InGa3AsBi3 (R3m, No. 160)
functional: optB88-vdW
remark: doubtful: it includes the strain energy of another functional's geometry
energy of formation: 0.01 eV per atom

MgBeSi2As4 (I-4, No. 82)
functional: BEEF-vdW
energy of formation: -0.20 eV per atom

MgCd4Te5 (Imm2)
functional: PET-OMat-S (machine-learned potential)
energy of formation: -0.55 eV per atom

CuAgSn (P4/nmm, No. 129)
functional: r²SCAN
energy of formation: 0.16 eV per atom

Mn2OsC6As6 (P-31m)
functional: LDA
remark: doubtful: it includes the strain energy of another functional's geometry
energy of formation: 1.53 eV per atom

Mg6S2Te3Se (P1, No. 1)
functional: SCAN
remark: doubtful: it includes the strain energy of another functional's geometry
energy of formation: -1.26 eV per atom

Cu2InScO4 (C2/m, No. 12)
functional: r2SCAN+rVV10
energy of formation: -1.98 eV per atom

Sr2AgGa (Amm2)
functional: HSE06
energy of formation: -0.30 eV per atom

MnAl2Si (P6_3/mmc, No. 194)
functional: r²SCAN
energy of formation: -0.20 eV per atom

Mg3ZrIr4 (Im-3m, No. 229)
functional: optB88-vdW
energy of formation: -0.64 eV per atom

LaPdSn2Si (I4mm, No. 107)
functional: LDA
energy of formation: -0.69 eV per atom

Cu2GaAlOSe3 (P1, No. 1)
functional: r²SCAN
energy of formation: -0.85 eV per atom